Simulation summary

compound & space group & functional & formation energy [eV per atom] & observed \\
\hline
Ba$_3$Al$_{10}$GeO$_{20}$ & C2/m & r2SCAN meta-GGA & -3.21 & - \\
LiLa$_2$NbO$_6$ & P2$_1$/c & r2SCAN meta-GGA & -3.32 & - \\
iron(II) iodide & C2/m & r²SCAN+U+rVV10 & -0.43 & FeI2 (P-3m1): formation enthalpy = -25 kcal/mol, or -0.361 eV/atom (298 K) \\
Fe$_3$(SO$_4$)$_2$(OH)$_5$·2H$_2$O & P1 & r²SCAN+U+rVV10 & -1.39 & - \\
SrBi$_5$O$_9$ & P1 & r²SCAN+rVV10 & -1.49 & - \\
Na5NpO6 & C2/m & r2SCAN meta-GGA & -2.27 & - \\
YbCu$_4$Ag & F-43m & r2SCAN meta-GGA & -0.18 & - \\
nitrogen & P4$_2$/mnm & r²SCAN+rVV10 & -0.05 & - \\
LiSr2(CN2)Br3 & Fd-3m & r2SCAN meta-GGA & -1.67 & - \\
ScMoO$_4$ & Pbcn & r²SCAN+U & -2.79 & - \\
rhombohedral chromium tribromide & - & r²SCAN+U+rVV10 & -1.00 & formation enthalpy = -433 kJ/mol (298 K) \\
Chevrel phase CeMo$_6$S$_8$ & - & r2SCAN meta-GGA & -1.10 & - \\